DFT results

With DFT-r2SCAN, we obtain for Mg4AgIn3 (space group P4/mmm, no. 123) a Bader partial charge averaged over Mg sites of 1.47 e, a Bader partial charge averaged over Ag sites of -1.81 e and a Bader partial charge averaged over In sites of -1.35 e.